Computed values

formula, system, theory, remark, "lower bound on log10 of the ratio of uptake rates, Mo(110) to SiO2, at 250 °C", upper end of the range of log10(rate on Mo(110) / rate on SiO2) for uptake at 250 °C
clean Mo(110) surface versus an a-SiO2 surface with 4.1 OH groups per nm², "initial uptake of MoO2Cl2 after the inhibitor methanesulfonic acid (100 Pa; a layer with a one-molecule gap in each cell wherever it stays), precursor gas at 10 Pa", transition-state theory on r2SCAN+rVV10 (no better than guessing on published processes), "this method missed its lab check on sticking probabilities; first steps on ideal surfaces, not a film's selectivity; one patch of a glass that a learned potential made; the limits are for a further step that takes 1 s or no time; the slab has a lower form; this approach missed its lab check on selectivity; uptake on Mo(110) is rough", -4.0, 7.3